At the TM level, BaCrS2 (P4/nmm) (+3% biaxial strain in the (001) plane, other dimensions held) shows a DOS within ~0.2 eV of EF of 0.182 states/eV per atom, a spin polarization near EF of 94.69 %, a maximum local spin moment of 3.558 μ_B, a strain energy per atom of 20.15 meV atom⁻¹ and a mean in-plane normal stress in the tension-positive convention of 4.298 GPa. According to DFT (PBEsol), Cs2La2Bi2S (#139) (on the lattice of Cs2Lu2Bi2S) has a DOS within ~0.2 eV of EF of 0.444 states/eV per atom. At the TASK level, Co4CuAl3 (R-3m) shows a DOS within ~0.2 eV of EF of 0.560 states/eV per atom. At the rVV10 level, CrIrTe (Cmcm) (at 2 GPa) shows a DOS within ~0.2 eV of EF of 0.443 states/eV per atom. According to DFT (PBEsol), tetragonal TiRh (-2% biaxial strain in the (001) plane) has a DOS within ~0.2 eV of EF of 1.170 states/eV per atom, a Fermi velocity averaged over the Fermi surface of 3.884 10⁵ m/s and a mean in-plane normal stress in the tension-positive convention of -6.791 GPa. According to r²SCAN+rVV10, ε-Fe (+2% uniaxial strain along [1-100]) has a DOS within ~0.2 eV of EF of 1.140 states/eV per atom, a Fermi velocity averaged over the Fermi surface of 3.736 10⁵ m/s, a strain energy per atom of 6.157 meV atom⁻¹ and a uniaxial stress (+ tensile, − compressive) of 9.928 GPa. At the SCAN level, CaPdP (P63/mmc) (+2% biaxial strain in the (10-10) plane) shows a DOS within ~0.2 eV of EF of 0.546 states/eV per atom. According to DFT (PBEsol), Nb3Ru3Ga2 (R3m) (on the lattice of V3Ru3Ga2) has a DOS within ~0.2 eV of EF of 0.697 states/eV per atom. At the SCAN level, La4SnPbGe4 (#83) shows a DOS within ~0.2 eV of EF of 0.451 states/eV per atom. At the MS-PBEl level, Ir5Co (#65) shows a DOS within ~0.2 eV of EF of 0.994 states/eV per atom. According to DFT-LDA, Co3PtGe4 (#12) has a DOS within ~0.2 eV of EF of 0.498 states/eV per atom. According to DFT (r2SCAN), GdPd2Si2 (I4/mmm) (-1.5% uniaxial strain along [001]) has a DOS within ~0.2 eV of EF of 0.450 states/eV per atom, a spin polarization near EF of -10.05 %, a maximum local spin moment of 6.821 μ_B, a strain energy per atom of 1.507 meV atom⁻¹ and a uniaxial stress (+ tensile, − compressive) of -1.789 GPa. According to DFT (r2SCAN), Pb2CGe (#160) (+1.5% uniaxial strain along [0001]) has a DOS within ~0.2 eV of EF of 0.243 states/eV per atom, a Fermi velocity averaged over the Fermi surface of 5.861 10⁵ m/s, a strain energy per atom of 1.649 meV atom⁻¹ and a uniaxial stress (+ tensile, − compressive) of 1.290 GPa. According to r²SCAN+SOC, Sc4Sb2PS (P4/mmm) has a DOS within ~0.2 eV of EF of 0.271 states/eV per atom. At the DFT (r2SCAN) level, Pt7Ge (#225) shows a DOS within ~0.2 eV of EF of 1.053 states/eV per atom. According to r²SCAN+rVV10, L12 CoNi3 (remark: doubtful) has a DOS within ~0.2 eV of EF of 1.469 states/eV per atom and a Fermi velocity averaged over the Fermi surface of 2.233 10⁵ m/s. According to HISS, A15 Nb3Sn (+0.8% uniaxial strain along [001]) has a DOS within ~0.2 eV of EF of 0.924 states/eV per atom, a strain energy per atom of -2.928 meV atom⁻¹ and a uniaxial stress (+ tensile, − compressive) of -0.775 GPa. At the optPBE-vdW level, PdAuSn6 (#148) shows a DOS within ~0.2 eV of EF of 0.447 states/eV per atom. At the DFT-LDA level, TiFeGa (I4mm) shows a DOS within ~0.2 eV of EF of 0.543 states/eV per atom, a Fermi velocity averaged over the Fermi surface of 1.888 10⁵ m/s, a spin polarization near EF of 24.95 % and a maximum local spin moment of 1.238 μ_B. According to DFT (r2SCAN), YbNi2Ge2 (#139) (+3% uniaxial strain along [001]) (remark: doubtful: two programs disagree under PBEsol) has a DOS within ~0.2 eV of EF of 0.615 states/eV per atom and a strain energy per atom of 4.849 meV atom⁻¹. According to hybrid DFT (HSE06), WGe2 (#139) has a DOS within ~0.2 eV of EF of 0.112 states/eV per atom. At the DFT (PBEsol) level, Ta3In2 (#166) (at 2 GPa) shows a DOS within ~0.2 eV of EF of 0.610 states/eV per atom. At the DFT (r2SCAN) level, MnRh5Ni2 (#139) shows a DOS within ~0.2 eV of EF of 1.389 states/eV per atom, a spin polarization near EF of 15.12 % and a maximum local spin moment of 3.727 μ_B. According to SCAN, TiRh4Al5 (#123) (-2.25% biaxial strain in the (001) plane) has a DOS within ~0.2 eV of EF of 0.274 states/eV per atom.